Computed values

| crystal | system | method | mean length of the stretching bonds [Å] | Cartesian force constant between the bond's two atoms (along the bond) [eV/Å²] | hydrogen-bond length from H to O [Å] |
|---|---|---|---|---|---|
| alpha-cristobalite SiO2 (101) surface carrying 4.9 × 10¹⁴ single silanols/cm² | band of the O-H stretch of weakly hydrogen-bonded OH bonded to Si (the higher in wavenumber of 2 such; 2 modes per cell) at the reacting site before the step O-H* + SiH3(NiPr2) → O-SiH3* + HNiPr2, 1.6 nm² cell | r2SCAN+rVV10 | 0.964 | 48.9 | 2.55 |